First-principles data

monoclinic AlIn3N2P2 (Cm); DFT (r2SCAN); E_form -0.25 eV atom⁻¹
orthorhombic SnPb4Se2Te3 (Imm2); LAK; E_form -0.51 eV atom⁻¹
tetragonal CrHf8 (I4/mmm); DFT (r2SCAN) (remark: doubtful: it includes the strain energy of another functional's geometry); E_form 0.26 eV atom⁻¹
orthorhombic InB6N4P3 (Imm2); DFT-LDA (remark: doubtful: it includes the strain energy of another functional's geometry); E_form -0.54 eV atom⁻¹
cubic VRbBr6 (F-43m); DFT (PBEsol); E_form -1.08 eV atom⁻¹
InGa2 (I4/mmm); RPA@r²SCAN (remark: doubtful: it includes the strain energy of another functional's geometry); E_form 0.09 eV atom⁻¹
rhombohedral Ga3InS4 (R3m); rev-vdW-DF2; E_form -0.68 eV atom⁻¹
rhombohedral Sn5Te6 (R-3m); vdW-DF-cx; E_form -0.31 eV atom⁻¹
tetragonal SnKCs2OF5 (I4mm); DFT (r2SCAN); E_form -2.78 eV atom⁻¹
rhombohedral BiScBa2O6 (R-3); DFT (PBEsol); E_form -2.56 eV atom⁻¹
tetragonal Pb2PdAgPt4 (I4/mmm); PET-OMAD-S (machine-learned potential); E_form -0.09 eV atom⁻¹
monoclinic CdNaRbTe2 (Cm); DFT (r2SCAN) (remark: doubtful: it includes the strain energy of another functional's geometry); E_form -0.96 eV atom⁻¹
triclinic C8H5ClAs4 (P-1); r²SCAN+D4; E_form 0.30 eV atom⁻¹
monoclinic Ni2PtPdTi4Si4 (Pm); TPSS (remark: doubtful: it includes the strain energy of another functional's geometry); E_form -0.70 eV atom⁻¹
tetragonal NaGeO (I4/mmm); hybrid DFT (HSE06) (remark: doubtful: it includes the strain energy of another functional's geometry); E_form -0.98 eV atom⁻¹
tetragonal Sn2AuPdAg2 (P4/nmm); DFT-LDA (remark: doubtful: it includes the strain energy of another functional's geometry); E_form -0.18 eV atom⁻¹
orthorhombic In2La (Cmmm); GAM (remark: doubtful: it relaxed to a cell whose proportions differ from the given one's by over 8%); E_form -0.36 eV atom⁻¹
rhombohedral NbTi4C3N2 (R-3m); OFR2 (remark: doubtful: it includes the strain energy of another functional's geometry); E_form -1.38 eV atom⁻¹
Mg2ZnAl (P4mm); hybrid DFT (HSE06) (remark: doubtful: it includes the strain energy of another functional's geometry); E_form 0.00 eV atom⁻¹
La4In5Se13 (Pbam); DFT (r2SCAN); E_form -1.42 eV atom⁻¹
tetragonal Rh2W (I4/mmm); r²SCAN+rVV10 (remark: doubtful: it includes the strain energy of another functional's geometry); E_form -0.15 eV atom⁻¹
Ti2VAu (P4/mmm); DFT (PBEsol); E_form -0.27 eV atom⁻¹
orthorhombic InNiRhMn (Pmmm); AM05 (remark: doubtful: it includes the strain energy of another functional's geometry); E_form -0.10 eV atom⁻¹
tetragonal GaKGeO4 (I-4), I-4 site ordering, fraction of unlike pairs = 33%; MACE-MPA-0 (machine-learned potential); E_form -1.92 eV atom⁻¹
monoclinic Zn2Ni4Hf3 (C2/m); r²SCAN+rVV10; E_form -0.38 eV atom⁻¹
orthorhombic PbMoV2 (Ama2); DFT-LDA (remark: doubtful: it includes the strain energy of another functional's geometry); E_form 0.18 eV atom⁻¹
tetragonal Li2Au2La (I4/mmm); hybrid DFT (HSE06); E_form -0.61 eV atom⁻¹
trigonal BAl2N2As (P3m1); hybrid DFT (HSE06) (remark: doubtful: it includes the strain energy of another functional's geometry); E_form -0.95 eV atom⁻¹
TaW3Se5Te3 (P3m1); DFT-LDA; E_form -0.26 eV atom⁻¹
monoclinic ZnHg2Cd3Te6 (Cm); DFT (PBEsol); E_form -0.29 eV atom⁻¹
orthorhombic AgIrLa (Imma); MS-PBEl (remark: doubtful: it includes the strain energy of another functional's geometry); E_form -0.36 eV atom⁻¹
Os3Ge (P63/mmc); DFT-LDA; E_form 0.51 eV atom⁻¹